Calculated properties

monoclinic Mg$_3$La$_2$Pd$_2$ (C2/m) by r²SCAN → unit-cell edge length a 10.54 Å, b lattice parameter 4.392 Å, unit-cell edge length c 7.877 Å, ρ$_{calc}$ 5.594 g/cm3, average nearest-neighbor distance ⟨d$_{NN}$⟩ 2.871 Å, ∠(a, c) of the conventional cell 113.4 °